Simulation summary

[DFT (PBEsol)] ScGeSbTe4 [P2, No. 3]: E − E(F222 ordering) = 8.682 meV atom⁻¹